{"compound": "hydroxylated β-Ga2O3(010), with 5.8 terminal OH and 5.8 bridging OH per nm²", "system": "reaction O-GaMe2* + H2O → O-GaMe(OH)* + CH4 (co-reactant's ligand exchange; following O-H* + GaMe3 → O-GaMe2* + CH4; the grafted Ga is bonded to one O and one OH of the surface), 1.37 nm² cell", "method": "HSE06-D3(BJ)//r2SCAN+rVV10", "remark": "r2SCAN+rVV10 missed its lab check on barriers", "activation energy from the adsorbed state [eV]": 0.95, "TS energy vs. separated reactants [eV]": 0.18, "ΔE‡_rev (adsorbed products) [eV]": 1.24}
{"compound": "amorphous Si3N4 with 4.3 NH2 and 4.3 NH per nm²", "system": "reaction C2H5S2* → C2H4S + S* + H* at a full inhibitor layer of 1,2-ethanedithiol (bound by ethanedithiol + NH2* → C2H5S2* + NH3; 3.4 per nm²), 1.16 nm² cell", "method": "optB88-vdW//r2SCAN+rVV10", "remark": "r2SCAN+rVV10 missed its lab check on layers' densities and losses; its edge-sharing tetrahedra may be unusually reactive; one patch of a glass that a learned potential made; other bonds change too; the reference surface relaxed to a lower form; the slab has a lower form", "barrier height [eV]": 2.17, "reaction energy to the adsorbed products [eV]": 0.88, "reaction energy to the separated products [eV]": 1.56, "gaseous product desorption energy [eV]": 0.69}